DFT results

LAK on r2SCAN geometries predicts that InGaZnO4 (R3m) with Ta on 11.1% of the Ga sites (1.4×10²¹ cm⁻³) (crystal with Ga and Zn in separate layers, periodic array of neutral dopants, at the undoped r2SCAN lattice, no spin-orbit coupling) (remark: the same calculation in HSE06 missed its lab check) has a calculated Eg(doped) − Eg(undoped), taken between host-like band edges of 0.098 eV. DD-r2SCAN gives a Ga–C defect pair (Ga_Si–C_i) in diamond cubic Si (net magnetization 0 μB (q = +1), 1 μB (q = 0), metastable geometry for q = +1) (remark: one charge would lose its carrier to a band; such barriers missed their lab check, and real ones can be far lower) a classical activation energy for hole capture at charge 0, from the CC diagram of 0.13 eV and an activation barrier for capture of a hole at charge 0, Marcus model of 0.13 eV. r²SCAN predicts that a Ga atom (neighbours O at 1.81, 1.86, 1.88 and 1.91 Å; nearest metal Zn at 2.84 Å; 4.48 Å from the defect) at an O vacancy (charge +1; the missing O was bonded to 2 Ga and 1 Zn; nearest metals Ga at 1.7 Å, Zn at 1.9 Å, Zn at 2.5 Å, Ga at 3.2 Å and Zn at 3.6 Å) in amorphous Ga-Zn-O with Ga:Zn = 1:2 (remark: a learned potential made the glass; this form is never the stable one in HSE06) has a local s spin magnetization inside the PAW sphere of 0.002 electrons, an α minus β p-electron population in the atom's PAW sphere of 0.002 electrons and a d contribution to the atomic spin moment inside the PAW sphere of 0.001 electrons. r2SCAN with semicore states gives an In atom (bonded to 5 O at 2.01 to 2.45 Å) in amorphous mixed oxide of indium, gallium and zinc in the atomic proportions 2:1:1 (pristine, quenched model 3) (remark: such values missed their lab check, which had only other elements; a learned potential made the glass) a C_Q (e²qQ/h) of ¹¹⁵In of -432 MHz.